compound & functional & remark & step-foot adsorption energy, E$_{ads}$ = E(slab+atom) − E(slab) − E(atom) [eV] \\
\hline
a single Rh adatom at an A step (with a square microfacet) of Re(0001) & r2SCAN+rVV10 & this method missed its lab check on metal adatoms & -6.755 \\